Computed values

bare Ir(111), F atom (bonded to Ir of the surface; one of 2 alike) of reacted XeF2 (split into Xe (on Ir) and 2 × F (on Ir)), coverage 0.98 per nm²
functional: r2SCAN+rVV10
remark: other products may be lower
adsorbate–surface F–Ir bond length: 1.94 Å
height relative to the topmost heavy atom of the surface before adsorption: 2.0 Å